DFT results

Compound  Space group  System  Functional  Result
Hf4InGaN2  P-6m2  S substituting for N, 1 in 8  LDA  density of states within about 0.4 eV of the Fermi level 0.350 states/eV per atom
SnGe11  Pmm2  neutral Ge interstitial (Ge_i), 24 atoms per supercell  BLYP  density of states within about 0.4 eV of the Fermi level 0.266 states/eV per atom
MgFeBi2O6  R3  -  HSE06  density of states within about 0.4 eV of the Fermi level 0.204 states/eV per atom; spin polarisation near the Fermi level 98.65 %; largest spin moment on one atom 3.668 μB
TaMnCo2  Fm-3m  neutral Ta-site vacancy (V_Ta), 32 atoms per supercell  r²SCAN+rVV10  density of states within about 0.4 eV of the Fermi level 0.495 states/eV per atom; spin polarisation near the Fermi level 48.68 %; net spin moment of the cell 43.7 μB; largest spin moment on one atom 3.563 μB
PdNi4In  F-43m  Pb substituting for In, 1 in 4  MS-B86bl  density of states within about 0.4 eV of the Fermi level 1.088 states/eV per atom
Y3RhZn2  P4/mmm  Pt-on-Rh substitution (Pt_Rh), substituted fraction x = 1/4  optB88-vdW  density of states within about 0.4 eV of the Fermi level 0.710 states/eV per atom
Sc2SbTe  R-3m  neutral Sb-site vacancy (V_Sb), 28 atoms per supercell  OFR2  density of states within about 0.4 eV of the Fermi level 0.630 states/eV per atom
Ru7Co3  P-6m2  -  vdW-DF2  density of states within about 0.4 eV of the Fermi level 1.102 states/eV per atom; spin polarisation near the Fermi level -5.17 %; largest spin moment on one atom 1.075 μB
Y8GaP3Se4  R-3m  Cl substituting for Se (site 2 of 2), 1 in 8  PBEsol  density of states within about 0.4 eV of the Fermi level 0.337 states/eV per atom
Mg2Sc3Pd3  P63/mcm  neutral Pd on the Mg site (Pd_Mg), 32 atoms per supercell  r2SCAN  density of states within about 0.4 eV of the Fermi level 0.717 states/eV per atom
Ba4CaAl5Sn  P-6m2  -  LDA  density of states within about 0.4 eV of the Fermi level 0.423 states/eV per atom
Ca3PdAg2  P4/mmm  Au-on-Pd substitution (Au_Pd), substituted fraction x = 1/4  HSE06  density of states within about 0.4 eV of the Fermi level 0.477 states/eV per atom